## rhombohedral Er2NiSb2 (space group R3m)
r2SCAN results
relative mass taken up as O2 in the first step: 5.0 %

## CsCu3Se2 (space group R-3m)
r2SCAN results
relative mass taken up as O2 in the first step: 6.0 %

## monoclinic BaCuSi2P3 (space group P2_1/m)
r2SCAN results
relative mass taken up as O2 in the first step: 1.8 %

## orthorhombic K3AsTe4 (space group Pnma)
r2SCAN+rVV10 results
relative mass taken up as O2 in the first step: 1.5 %

## monoclinic AgAuSe3 (space group P2_1/m)
r2SCAN+rVV10 results
relative mass taken up as O2 in the first step: 5.9 %

## monoclinic Tl2Sn2S5 (space group C2/c)
r2SCAN+rVV10 results
relative mass taken up as O2 in the first step: 4.0 %

## tetragonal copper thiophosphate (space group I-42m)
r2SCAN results
relative mass taken up as O2 in the first step: 12.6 %

## orthorhombic CsNaTiS3 (space group Cmcm)
r2SCAN+rVV10 results
relative mass taken up as O2 in the first step: 5.3 %

## orthorhombic Os3As4Te2 (space group Pnnm)
r2SCAN+rVV10 results
relative mass taken up as O2 in the first step: 4.3 %

## monoclinic arsenic(III) telluride (space group P2_1/c)
r2SCAN+rVV10 results
relative mass taken up as O2 in the first step: 9.0 %

## monoclinic PtAuSe3 (space group C2/m)
r2SCAN+rVV10 results
relative mass taken up as O2 in the first step: 5.1 %

## hexagonal GST-147 (space group P-3m1)
r2SCAN+rVV10 results
relative mass taken up as O2 in the first step: 0.7 %

## orthorhombic CsKTe3 (space group Cmc2_1)
r2SCAN+rVV10 results
relative mass taken up as O2 in the first step: 4.3 %

## AuPS4 (space group C2/m)
r2SCAN results
relative mass taken up as O2 in the first step: 11.2 %

## tetragonal rubidium indium diselenide (space group I4/mcm), species: O2, start: crystal
r2SCAN results
relative mass taken up as O2 in the first step: 6.7 %

## K2SbAs3Te2 (space group P1)
r2SCAN+rVV10 results
relative mass taken up as O2 in the first step: 4.7 %

## monoclinic Tl2PbGeS4 (space group Cc)
r2SCAN+rVV10 results
relative mass taken up as O2 in the first step: 9.8 %

## orthorhombic DyAu2Si (space group Pnma)
r2SCAN results
relative mass taken up as O2 in the first step: 2.3 %

## NaBaAs (space group P63mc)
r2SCAN+rVV10 results
relative mass taken up as O2 in the first step: 2.3 %

## trigonal Hg2P2Se6 (space group P-31c)
r2SCAN+rVV10 results
relative mass taken up as O2 in the first step: 8.5 %

## triclinic TlCd2Se3 (space group P1)
r2SCAN+rVV10 results
relative mass taken up as O2 in the first step: 14.4 %

## orthorhombic Ho2NiPt7 (space group Pmm2)
r2SCAN results
relative mass taken up as O2 in the first step: 0.5 %

## orthorhombic HgTeS3 (space group Pnma)
r2SCAN+rVV10 results
relative mass taken up as O2 in the first step: 13.2 %